Q: What does r²SCAN+rVV10 give for Na2MnZr2Se6 in C2/m?
A: The me* (DOS) is 1.6 m₀, the NC (300 K) is 4.9e+19 cm^-3, the energy separation to the next conduction band of the same spin is 0.08 eV, the hole effective mass is 2.9 m₀, the hole density-of-states effective mass is 5.0 m₀ and the VB effective density of states at 300 K is 2.8e+20 cm^-3.